First-principles data

Q: What does transition-state theory on HSE06-D3(BJ)//r2SCAN+rVV10 give for the reaction Ge-O-H* + TiCl4 → Ge-O-TiCl3* + HCl (next cycle's ligand exchange; following O-H* + GeCl4 → O-GeCl3* + HCl and then O-GeCl3* + H2O → O-GeCl2(OH)* + HCl and then O-GeCl2(OH)* + H2O → O-GeCl(OH)2* + HCl and then O-GeCl(OH)2* + H2O → O-Ge(OH)3* + HCl; the grafted Ge is bonded to one O of the surface) on α-cristobalite SiO2(101) with a single-silanol density of 4.9 nm⁻² (1.63 nm² cell) (remark: r2SCAN+rVV10 missed its lab check on barriers)?
A: The log10 of the rate of crossing the barrier in s⁻¹ (from the gas at 1 Torr, per free site, 100 °C) is 3.3, the log10 of the rate of crossing the barrier in s⁻¹ (from the gas at 1 Torr, per free site, 200 °C) is 3.0, the log10 of the rate of crossing the barrier in s⁻¹ (from the gas at 1 Torr, per free site, 300 °C) is 2.8, the log10 of the rate of crossing the barrier in s⁻¹ (from the gas at 1 Torr, per free site, 400 °C) is 2.6, the log10 of the rate constant of crossing the barrier in s⁻¹ (from the adsorbed state, 100 °C) is 4.4 and the log10 of the rate constant of crossing the barrier in s⁻¹ (from the adsorbed state, 200 °C) is 6.3.